## cobalt silicide CoSi₆₃ (R3)
r2SCAN results
calculated gap between the highest occupied and lowest unoccupied levels: 0.000 eV

## In₃P₂As(1 0 0) (C2), 18.9 Å film
HSE06 results
nearest-neighbor distance averaged over all atoms: 2.559 Å
height difference between the highest and lowest nuclei in the film: 17.47 Å
separation of the closest pair of atoms: 2.514 Å

## cesium potassium chloride CsK₂Cl₃ (Immm), (0 1 0) surface plane, 9.8 Å film
r2SCAN results
electron affinity (EA): 0.75 eV

## MnPt₄Ni₅ intermetallic (P4/m)
HSE06 results
remark: doubtful: it includes the strain energy of another functional's geometry
ΔE_f: -0.34 eV/atom

## WSTe (P-6m2), neutral W vacancy (next to 6 S), 24-atom cell
r2SCAN results
remark: doubtful: the moment doesn't fit the electron count, so bands are partly filled on this k-mesh
calculated gap between the highest occupied and lowest unoccupied levels: 0.000 eV

## AcHO₂(0 1 0) (P2₁/m), 12.2 Å film
HSE06 results
height difference between the highest and lowest nuclei in the film: 11.30 Å
separation of the closest pair of atoms: 0.957 Å

## NaFeS2O8 (C2/m), Mn substituting for Fe, 1 in 4
r2SCAN results
remark: not the ground state
cell spin magnetic moment: 19 μ_B
largest single-site spin moment (m_max): 4.088 μ_B

## calcium hafnium sulfide CaHf₄S₈ (R3̄m), W_{Hf} center (site 1 of 2), 1 in 8
LDA results
remark: doubtful: it includes the strain energy of another functional's geometry
substitution energy E_sub: 3.39 eV

## ordered PbS₀.₂₅Te₀.₂₅Se₀.₅ (P4/mmm)
MS1 results
remark: doubtful: it includes the strain energy of another functional's geometry
mixing energy relative to Pb₄STe₃ and Pb₄SSe₃ in the P4/mmm structure: 8.556 meV atom⁻¹

## potassium lithium fluoride KLi₂F₃ (I4/mmm), (1 0 0) surface plane, 3.8 Å film
PBEsol results
ionization potential (IP): 7.15 eV

## hafnium zirconium nitride Hf₄ZrN₄ (I4/m), W_{Hf} center, 1 in 16
HSE06 results
remark: doubtful: it includes the strain energy of another functional's geometry
substitution energy E_sub: 3.20 eV

## Li6P2Te7Se (Pm)
PBEsol results
mean Se NN distance: 2.249 Å
mean Te NN distance: 2.462 Å

## HCrO₂ (Cc)
r2SCAN results
lattice parameter along the a axis: 5.882 Å
b-axis length: 8.690 Å
c-axis lattice parameter: 5.690 Å

## CaNiO3 (R-3c), Na substituting for Ca, 1 in 8
PBEsol results
DOS near E_F (about ±0.4 eV): 0.813 states/eV per atom

## Si5C (Cm), Sb substituting for Si (site 5 of 10), 5% Sb
GFN1-xTB (tight binding) results
DOS near E_F (about ±0.4 eV): 0.195 states/eV per atom

## SrAl₄Ga₂ intermetallic (Pmm2)
MACE-MPA-0 (machine-learned potential) results
ΔE_f: -0.15 eV/atom